{"compound": "intermetallic Mg₃Zr₂", "space_group": "#166", "method": "PET-MAD-S 1.6 (machine-learned potential)", "volume [A^3/atom]": 23.3}
{"compound": "AgCuAl4", "space_group": "P3m1", "method": "EAM (force field)", "volume [A^3/atom]": 16.0}
{"compound": "ordered Mo₀.₇₅W₀.₂₅Pt", "space_group": "#42", "method": "PET-OMAD-S (machine-learned potential)", "volume [A^3/atom]": 14.9}
{"compound": "CdHgZn2S3Se", "space_group": "Cm", "method": "Stillinger-Weber (force field)", "volume [A^3/atom]": 23.1}